Calculated properties

When MgB<sub>2</sub>SiO<sub>6</sub> (No. 148) is calculated with MACE-MPA-0 (machine-learned potential) (remark: without LO-TO splitting), the highest-frequency Γ mode without LO–TO splitting is 1214 cm⁻¹.
We ran PET-MAD-S 1.6 (machine-learned potential) on MgAg<sub>2</sub>GeSe<sub>4</sub> (No. 82) and found that its frequency of the lowest Γ-point optical mode (negative values denote imaginary frequencies) is 22.11 cm⁻¹, its lattice thermal conductivity at 300 K, averaged over x, y and z is 0.590 W/m-K, its basal-plane (⊥ c) lattice thermal conductivity at T = 300 K is 0.605 W/m-K, its κ<sub>ph</sub> ∥ c at 300 K is 0.559 W/m-K and its average κ<sub>L</sub> at 300 K (isotopically pure) is 0.594 W/m-K.
When SnAsS<sub>3</sub> (No. 148) is calculated with rVV10, the CBM effective mass is 0.37 m_0.
When MgScNS (No. 123) is calculated with r2SCAN+D3(BJ)-ATM, the volume per atom is 14.2 Å³/atom.
We ran DFT (r2SCAN) on ZnSc<sub>2</sub>SSe<sub>3</sub> (No. 1) and found that its volume per atom is 27.3 Å³/atom.
We ran vdW-DF2 on BaCu (No. 166) (remark: doubtful) and found that its mean Fermi velocity ⟨v<sub>F</sub>⟩ is 4.155 10⁵ m/s.
When Ti<sub>2</sub>VSi<sub>2</sub> (No. 127) (-0.5% uniaxial strain along [110]) is calculated with HISS, the calculated electronic band gap is 0.00 eV.
When BaPdO<sub>3</sub> (No. 194) is calculated with MACE-MPA-0 (machine-learned potential), the frequency of the lowest Γ-point optical mode (negative values denote imaginary frequencies) is -76.28 cm⁻¹.